* m-Hf0.5Zr0.5O2 (011) slab in vacuum (P21/c, 8 cation layers), Hf and Zr in alternate planes, with 2 H2O taken up on each face per 38 Å² cell: r²SCAN+rVV10 (remark: not checked against measurements; sensitive to the arrangement of H) average bond length d of OH with 3 cation neighbors on the higher-vacuum-level side 2.26 Å, average partial charge (Bader) on OH attached to 3 cations on the face where the vacuum level is higher -0.69 e
* slab model of the orthorhombic Pca21 ZrO2 (011) surface (free-standing, 8 cation layers), polar axis c, with 4 H2O taken up on each face per 38 Å² cell: r²SCAN+rVV10 (remark: not checked against measurements) mean bond distance to the cations for 3-coordinate OH on the positively polarised face 2.27 Å, average Bader charge qB of OH bridging 3 cations on the positively polarised face -0.70 e, mean Bader charge of H2O bound to no cations (at the polarization's positive face) 0.00 e, average bond length of H2O coordinated to 1 cation on the positively polarized surface 2.36 Å, average Bader charge qB of H2O attached to 1 cation on the positively polarised face 0.00 e